Simulation summary

| crystal | symmetry | system | method | remark | result |
|---|---|---|---|---|---|
| rhombohedral Bi2Se3 | R-3m | Ag-for-Bi substitution, Δμ_i = 0 for all elements, relative to the elemental phases | r²SCAN+rVV10 with HSE06 band edges | not checked against measurements | formation energy (E_F = E_g/2) 1.35 eV; most stable charge state with the Fermi level at midgap -2 e |
| SiH2Cl2 adsorbed on the Si-terminated TaSi2(10-12) surface precovered with 11.8 Si atoms/nm² | - | slab cell with a surface area of 1.53 nm² | rev-vdW-DF2 | - | internal Cl-Si bond length of the adsorbate 2.06 Å; largest Si-H bond length inside the adsorbate 1.49 Å |
| a single Pd adatom on bare monoclinic ZrO2(-111) | - | - | transition-state theory on r²SCAN+rVV10 | this method missed its lab check on barriers | surface-diffusion hop rate per path, second-lowest-barrier direction, 25 °C 53 s⁻¹; surface-diffusion hop rate per path, second-lowest-barrier direction, 100 °C 8200 s⁻¹; surface-diffusion hop rate per path, second-lowest-barrier direction, 250 °C 2.6e+06 s⁻¹; surface-diffusion hop rate per path, second-lowest-barrier direction, 400 °C 6.2e+07 s⁻¹ |
| bare (111) face of Cu | - | one impact of a neutral 50 eV Ar atom, target at 0 K, bombarded at 30° to the normal, line of incidence 0.44 and 1.77 Å from two Cu atoms in the top surface plane, depth zero at the highest host atom, negative on the vacuum side | r²SCAN molecular dynamics | one trajectory, not a mean | kinetic energy of the impinging particle at a simulation time of 23.6 fs 10.03 eV; kinetic energy of the impinging particle at a simulation time of 32.6 fs 12.44 eV; kinetic energy of the impinging particle at a simulation time of 48.4 fs 13.30 eV; kinetic energy of the impinging particle at a simulation time of 64.5 fs 13.68 eV; kinetic energy of the impinging particle at a simulation time of 72.5 fs 13.74 eV; kinetic energy of the impinging particle at a simulation time of 88.5 fs 13.76 eV |
| amorphous In-Ga-Zn oxide (In:Ga:Zn = 3:1:1) | - | O atom (bonded to 3 In; to 4 In without the defect; 3.74 Å from the defect) at interstitial H (charge -1; as a hydroxyl; nearest metals Zn at 2.3 Å, In at 2.5 Å, Zn at 2.5 Å, In at 2.7 Å and In at 3.0 Å) | LAK on r²SCAN geometries | such values missed their lab check; a learned potential made the glass; metals trap two of the electrons, and in HSE06 such forms are almost never as stable as charge +1 | ¹⁷O quadrupolar coupling constant C_Q 4.06 MHz |
| AsH3 adsorbed on hydroxylated monoclinic HfO2(001), with 7.6 bridging OH per nm² | - | coverage 0.95 per nm², intact | ωB97M-V//r²SCAN+rVV10 | not checked against measurements | adsorption energy E_ads (negative = exothermic) -0.50 eV |
| chlorine-on-oxygen substitutional defect in amorphous indium-gallium-zinc oxide (In:Ga:Zn molar ratio of 10:1:1) | - | site mean | hybrid DFT (HSE06) | a learned potential made the glass; not checked against measurements; a lower hop is often missed; one hop doesn't show how mobile it is | lowest Cl hopping barrier, q = +1 1.62 eV |
| 4H-SiC | - | Ag-for-Si substitution, 4H polytype, charge 0, spin 3/2, on the hexagonal site of Si, about C3v symmetry, nucleus: Si with 4 C at 1.84 to 1.89 Å, 3.11 Å from the atom with the most spin, mean of 6 alike | hybrid DFT (HSE06) | the isotropic part lacks core polarization | A_iso(²⁹Si) 6.10 MHz; ²⁹Si anisotropic HFCC A_aniso (A∥ = A_iso + 2A_aniso) -0.26 MHz |